WC predicts that tetragonal Ir₂TaTi₅ (P4̄m2) has a N(E) within ~0.2 eV of EF of 1.225 states/eV per atom.
r2SCAN+SOC predicts that orthorhombic ZrHf₂N (Immm) has a N(E) within ~0.2 eV of EF of 0.539 states/eV per atom and a Fermi-surface average of vF of 3.386 10⁵ m/s.
r2SCAN meta-GGA predicts that orthorhombic CuV (Pmma) (on the lattice of VPt) has a N(E) within ~0.2 eV of EF of 1.012 states/eV per atom, a Fermi-surface average of vF of 2.746 10⁵ m/s, a direction-averaged ωp of 4.170 eV and an orientation-averaged ρλ product of 9.008 10⁻¹⁶ Ω m².
rev-vdW-DF2 gives LaNiPdAs2 (I-4m2) (+1.5% biaxial strain in the (110) plane) a N(E) within ~0.2 eV of EF of 0.447 states/eV per atom, an energy relative to the unstrained structure of 3.503 meV per atom and an avg. in-plane stress (+ = tension) of 1.851 GPa.